Simulation summary

With r2SCAN on HSE06 geometries, we obtain for Ba on Hf's site next to Zr on Hf's site in monoclinic HfO2 (P21/c) (charge -1, spin 1/2, about C1 symmetry, nucleus: Hf with 7 O at 2.04 to 2.21 Å, 2.16 Å from the atom with the most spin) (remark: this charge is never the stable one; the isotropic part lacks core polarization) an A_iso(¹⁷⁷Hf) of -9.67 MHz and a ¹⁷⁷Hf dipolar HFC A_dip (A∥ = A_iso + 2A_dip) of -0.52 MHz.